Compound  Space group  Case  Theory  Long-wave refractive index by independent particles with spin-orbit coupling  Long-wave birefringence by independent particles with spin-orbit coupling
Tl2PdCl4  #123  gap: HSE06, wavelength: 1550, thickness: 500  PBE with spin-orbit coupling, by independent particles and with the shift to HSE06's gap, at long wavelengths  2.06  0.135